Computed values

Formula & System & Method & Remark & Distance from the O atom to its nearest bonded neighbor, Ga, in the 0 charge state [angstrom] & Atomic charge of O in the intrinsic atomic orbital basis, charge state 0 [e] \\
\hline
an N dangling bond (backed by three Ga) with O in place of the N near the interface of SiO2 on the polar faces of Al0.25Ga0.75N & 1.1 Å into the Al0.25Ga0.75N from interface 2, the N face, (000-1), of Al0.25Ga0.75N against SiO2 & HSE06 & one site in one model & 1.887 & -0.73 \\